Formula; Symmetry; System; Functional; Result
AgGaTe2; I-42d; Au substituting for Ag, 1 in 8; r2SCAN; "lattice constant a 6.353 Å; c-axis lattice parameter 12.14 Å; average bond length at the dopant site (4 nearest neighbors) 2.751 Å; relative change in mean atomic volume -0.279 %"
Cs2 F6 Tc1; P-3m1, No. 164; K-for-Cs substitution, 25% K; r2SCAN; "lattice constant a 6.150 Å; c-axis lattice parameter 4.909 Å; average bond length at the dopant site (12 nearest neighbors) 3.070 Å; relative change in mean atomic volume -4.420 %"